## amorphous HfO₂ film surface with an areal OH density of 6.7/nm², reaction O-H* + Hf(OtBu)4 → O-Hf(OtBu)3* + tBuOH (Hf(OtBu)4 = tetrakis(tert-butoxo)hafnium) at a full inhibitor layer of (dimethylamino)trimethylsilane (bound by SiMe3(NMe2) + H* → SiC3H9* + C2H7N; 2.5 per nm²), less one molecule per cell,, 1.19 nm² cell
HSE06-D3(BJ)//r2SCAN+rVV10 results
remark: not checked against measurements; one patch of a glass that a learned potential made
transition-state energy (relative to the separated reactants): 0.17 eV
shift of the transition-state energy by the inhibitor (inhibited less uninhibited surface, each at its best site): 2.30 eV
reaction energy (from the separated reactants to the adsorbed products): -0.04 eV
reaction energy (from the separated reactants to the separated products): -0.57 eV